Crystal  Space group  System  Theory  Remark  Work function [eV]
Y2CuTe  -  (010) film, about 11 Å thick (on the ordered crystal's own axes), with S for the outermost Te  r²SCAN  -  2.80
PdIrHfSc  F-43m, No. 216  (110) slab, film 9.2 angstroms in thickness  HSE  -  3.86
TaW6  I4/mmm  (100) surface, 7.9 Å film  HSE03  -  4.14
NbMo8  I4/mmm  (110) surface, 20.0 Å film  LDA  -  4.46
Ga5Cu2Ba  Immm, No. 71  (010) slab, film 17.7 angstroms in thickness  HSE  -  4.00
SnWV  I4/mmm, No. 139  (101) slab, film 12.5 angstroms in thickness  r²SCAN  -  3.95
AgPd2V  P4/mmm, No. 123  (110) slab, film 3.9 angstroms in thickness  HSE  -  4.48
TaCo2Ni  -  (100) film, about 9 Å thick, with Ru for the outermost Co  HSE  doubtful  4.44
Mg3Rh2Zn4  C2/m  (100) surface, 8.3 Å film  v2-sregTM  -  3.86
Mn3Fe  I4/mmm  (100) surface, 5.2 Å film  GGA-PBEsol  doubtful: the cells may differ in a second way, such as a distortion that only some of them made, so their differences needn't come from the stated change  4.78
Pt2Nb3Ta3  R32, No. 155  (10-10) slab, film 10.5 angstroms in thickness  r2SCAN+SOC  -  4.06
Zn2AuPd6  -  (010) surface slab, approximately 11 Å in thickness, {001}-oriented with respect to the parent tetragonal axes  GGA-PBEsol  -  5.07